{"compound": "ordered W₀.₅Mo₀.₅S₂", "space_group": "P6̄m2", "system": "-1% biaxial strain in the (0001) plane", "method": "PBE+D3(BJ)", "energy relative to the unstrained cell [meV/atom]": 3.319, "mean in-plane stress, positive in tension [GPa]": -2.971}
{"compound": "BaSrZr₂O₆", "space_group": "P4/mmm", "system": "+1.6% uniaxial strain along [100], other dimensions held", "method": "rigid-ion Morse (force field)", "energy relative to the unstrained cell [meV/atom]": 4.207, "uniaxial stress, positive in tension [GPa]": 5.577}
{"compound": "MoMn₅Ir₂", "space_group": "Amm2", "system": "-0.8% biaxial strain in the (010) plane", "method": "MACE-MPA-0 (machine-learned potential)", "energy relative to the unstrained cell [meV/atom]": 1.335, "mean in-plane stress, positive in tension [GPa]": -2.177}
{"compound": "Ga5AlN6", "space_group": "P3m1", "system": "+0.5% uniaxial strain along [11-20]", "method": "GFN1-xTB (tight binding)", "energy relative to the unstrained cell [meV/atom]": 0.147, "uniaxial stress, positive in tension [GPa]": 0.722}
{"compound": "CuAu-ordered In₀.₅Ga₀.₅Sb", "system": "-0.8% uniaxial strain along [100]", "method": "PET-OMat-S (machine-learned potential)", "energy relative to the unstrained cell [meV/atom]": 0.375, "uniaxial stress, positive in tension [GPa]": -0.449}
{"compound": "CaZrO3", "space_group": "P3m1", "system": "+1% biaxial strain in the (0001) plane", "method": "SevenNet-l3i5+D3(BJ) (machine-learned potential)", "energy relative to the unstrained cell [meV/atom]": 2.262, "mean in-plane stress, positive in tension [GPa]": 2.792}
{"compound": "cubic perovskite CsCdF₃", "system": "-2.4% biaxial strain in the (001) plane", "method": "r2SCAN", "energy relative to the unstrained cell [meV/atom]": 10.13, "mean in-plane stress, positive in tension [GPa]": -3.658}
{"compound": "Ga₂AsBr", "space_group": "R3m", "system": "-0.5% biaxial strain in the (0001) plane", "method": "rev-vdW-DF2", "energy relative to the unstrained cell [meV/atom]": 0.423, "mean in-plane stress, positive in tension [GPa]": -0.395}
{"compound": "PtAg", "space_group": "P-6m2", "system": "+2.25% uniaxial strain along [0001]", "method": "EAM (force field)", "energy relative to the unstrained cell [meV/atom]": 4.879, "uniaxial stress, positive in tension [GPa]": 4.347}
{"compound": "Hf₃TiAl₂C₂", "space_group": "P3̄m1", "system": "+1.5% biaxial strain in the (0001) plane", "method": "PET-OMAD-S (machine-learned potential)", "energy relative to the unstrained cell [meV/atom]": 6.048, "mean in-plane stress, positive in tension [GPa]": 4.057}
{"compound": "rock-salt TiN", "system": "+1% uniaxial strain along [001], other dimensions held", "method": "MEAM (force field)", "energy relative to the unstrained cell [meV/atom]": 1.774, "uniaxial stress, positive in tension [GPa]": 5.812}
{"compound": "HfZr₂TiO₈", "space_group": "I4̄", "system": "-2% uniaxial strain along [110]", "method": "MACE-MPA-0 (machine-learned potential)", "energy relative to the unstrained cell [meV/atom]": -1.229, "uniaxial stress, positive in tension [GPa]": 1.080}
{"compound": "GeSi2O6", "space_group": "C222", "system": "-0.5% biaxial strain in the (001) plane", "method": "PBE", "energy relative to the unstrained cell [meV/atom]": 0.353, "mean in-plane stress, positive in tension [GPa]": -0.582}
{"compound": "CaZn2Cu3", "space_group": "Cmmm", "system": "+1.5% uniaxial strain along [100]", "method": "PBEsol", "energy relative to the unstrained cell [meV/atom]": 0.919, "uniaxial stress, positive in tension [GPa]": 1.294}
{"compound": "WMo₃S₃Se₅", "space_group": "P3m1", "system": "+1.6% biaxial strain in the (0001) plane", "method": "PET-OMAD-S+D3(BJ) (machine-learned potential)", "energy relative to the unstrained cell [meV/atom]": 7.314, "mean in-plane stress, positive in tension [GPa]": 4.014}
{"compound": "ordered Mo₅Ge₁.₅Si₁.₅", "space_group": "Fmm2", "system": "-1.6% uniaxial strain along [100]", "method": "MACE-MPA-0 (machine-learned potential)", "energy relative to the unstrained cell [meV/atom]": 3.207, "uniaxial stress, positive in tension [GPa]": -4.477}